DFT results

| Compound | System | Functional | Remark | Result |
|---|---|---|---|---|
| aqueous Ge(SiH3)(OH)2-SiH3 + HF reaction (Ge–Si cleavage, SiGe cluster model) | 1 M etchant, 6 more waters treated explicitly, associative channel | PBE0-D3(BJ)/SMD//B3LYP-D4 | this method missed its lab check; ωB97M-V's barriers for Ge and SiGe are far above those from measured etch rates | Gibbs energy barrier at 25 °C (largest rise from the reactants or any minimum reached first) 140.0 kJ/mol; log10 of the Eyring rate per bond in s⁻¹ (25 °C, 1 mol/L of etchant) -11.7 |
| N on O's site in amorphous Ga-Zn oxide (Ga:Zn = 2:1) | at an O site originally bonded to Ga at 1.82 Å, Ga at 1.95 Å, Zn at 1.98 Å | HSE06 | a learned potential made the glass; not checked against measurements, and a related check on crystals missed; one site in one model | reaction energy of filling the O vacancy (negative if favourable) (from ½N2, charge 0 when empty and -1 when filled, Fermi level at the conduction band minimum) -0.20 eV; reaction energy of filling the O vacancy (negative if favourable) (from ½N2, charge +2 when empty and -1 when filled, Fermi level at the conduction band minimum) -1.04 eV |